first transition state for Si-N bond breaking in silicon nitride wet etching (cluster model Si(OH)3-NHSiH3, aqueous, H2O attack assisted by H3PO4), 3 further explicit waters, etchant at 1 mol/L, associative path; at this point: Si-O forms by ωB97M-V/SMD//B3LYP-D4 -> Si-N Wiberg bond order (bond to the leaving group) 0.50, intrinsic atomic orbital charge on the central Si 1.87 e, intrinsic atomic orbital charge on the leaving N -0.95 e, Si-O Wiberg bond order (forming bond) 0.22